Calculations on MgBe2S3 (Cc) with r2SCAN (remark: signs depend on the cell's orientation) yield a purely electronic Pockels coefficient r33 of 0.36 pm/V, a purely electronic Pockels coefficient r11 of -0.37 pm/V, a purely electronic Pockels coefficient r21 of 0.35 pm/V, a purely electronic Pockels coefficient r62 of 0.35 pm/V, a purely electronic Pockels coefficient r42 of -0.26 pm/V and a purely electronic Pockels coefficient r51 of -0.26 pm/V.